[r²SCAN] Ag2CsF6 (I422): elastic shear modulus = 19 GPa, Young's modulus = 50 GPa
[r²SCAN] V4Lu4GeSi3 (Amm2): density ρ = 8.20 g/cm^3, energy relative to competing phases = 89 meV per atom, cohesive energy = 5.08 eV/atom, N(EF) = 0.75 per eV per atom
[PBEsol+DMFT at 300 K with a fixed double counting, paramagnetic] MoCrAl2Ge2 (C2), double counting: fixed, bands: pbesol, kelvin: 300: DMFT gap in the paramagnetic phase = 0.0 eV, DMFT mass enhancement = 3.36, Sommerfeld coefficient γ per formula unit from DMFT = 54.6 mJ/(mol K²), largest persistent on-site moment along one axis in the paramagnetic DMFT solution = 1.39 μB, maximum root-mean-square z component of the instantaneous local moment in DMFT = 2.46 μB
[DD-RSH-CAM] dicalcium silicate (Fd-3m): calculated energy band gap = 5.99 eV
[r²SCAN] rock-salt MgSe (Fm-3m): magnetization M = 0.00 μB per atom
[r²SCAN+U] Lu2VO5 (C2/c): formation energy per atom = -3.36 eV/atom
[derived from the RPA on the volume (on r²SCAN's orbitals)] AuYBaSe3 (P21/m): ρ_RPA = 6.67 g/cm^3
[r²SCAN+rVV10] CmSI (R-3m): largest atomic magnetic moment = 6.68 μB, saturation magnetisation μ_0M_s = 0.00 T, energetic preference for ferromagnetism over the lowest-lying alternative ordering = -5 meV per magnetic atom
[r²SCAN] Cr2TiZrGe2 (Pmc21): density ρ = 6.60 g/cm^3, energy relative to competing phases = 53 meV per atom, cohesive energy = 4.68 eV/atom, N(EF) = 0.54 per eV per atom
[r²SCAN+rVV10] Pd5Te3 (C2): formation energy per atom = -0.34 eV/atom
[a learned potential, at 300 K with vibrations, on a structure that the potential relaxed and DFT didn't] SnCs4Te4 (I-42m): mean atomic volume at room temperature from a machine-learned force field with lattice vibrations = 49.76 Å^3/atom
[r²SCAN] CmCoAl (Imma): formation energy per atom = -0.28 eV/atom
[derived from diffusion Monte Carlo on cohesion (with LDA's fixed nodes) and from the RPA on formation and cohesion (on r²SCAN's orbitals)] Sr3C3I2 (Cmcm): RPA underestimate of E_coh = 0.30 eV/atom
[r²SCAN] GaFe2B2 (I41/amd): density ρ = 7.38 g/cm^3, cohesive energy = 5.05 eV/atom, N(EF) = 0.209 per eV per atom
[r²SCAN+U+rVV10] V8Al2LuNaCs2Si14O46 (P1): bulk modulus = 45 GPa
[r²SCAN] BeLi4SiO2N2 (Pmmn): density ρ = 2.12 g/cm^3, cohesive energy = 4.69 eV/atom
[r²SCAN+U+rVV10] SnCrSeO4 (P1): formation energy per atom = -1.75 eV/atom
[r²SCAN] NiFe2CrB4 (Pmma): formation energy per atom = -0.30 eV/atom
[HSE06] W3Se6S4 (C2): calculated minimum direct band gap = 2.14 eV
[r²SCAN] Zr3InN5 (Pmma): cell volume per atom = 13.6 Å^3/atom
[r²SCAN] (110)-oriented aluminum vanadate surface (F-43m): valence band maximum below the vacuum level = 8.25 eV
[r²SCAN] (10-11)-oriented AlNaTe2 surface (P3121): surface energy per unit area = 0.32 J/m²
[r²SCAN] Ir6BaB4 (P6/mmm): formation energy per atom = -0.32 eV/atom
[r²SCAN] InSiPS2 (P222): formation energy per atom = -0.58 eV/atom
[r²SCAN+U+rVV10] Ni2Fe10O21Se2 (P321): largest atomic magnetic moment = 3.88 μB, saturation magnetisation μ_0M_s = 0.00 T, energetic preference for ferromagnetism over the lowest-lying alternative ordering = -221 meV per magnetic atom
[r²SCAN] Ni6CoLa12 (Im-3): elastic shear modulus = 13 GPa, Young's modulus = 35 GPa
[r²SCAN] Al2Si2O7 (P-1): density ρ = 4.08 g/cm^3, energy relative to competing phases = 125 meV per atom, cohesive energy = 6.34 eV/atom; vs experiment: Al2Si2O7 (metakaolinite): density = 2.6 g/cm³ (298 K)
[r²SCAN+U] Cd4CuO5 (C2/m) (remark: the magnetic order is undecided): magnetization M = 0.10 μB per atom
[r²SCAN] CaNF (C2/m): largest atomic magnetic moment = 0.28 μB, saturation magnetisation μ_0M_s = 0.00 T, energetic preference for ferromagnetism over the lowest-lying alternative ordering = -93 meV per magnetic atom
[r²SCAN+U] Co2O5P (P4122): density ρ = 4.36 g/cm^3, energy relative to competing phases = 29 meV per atom
[r²SCAN] Co3ZnS4 (Pmn21): magnetization M = 0.00 μB per atom
[r²SCAN] (100)-oriented Ti3BO surface (Pnma): work function Φ = 3.44 eV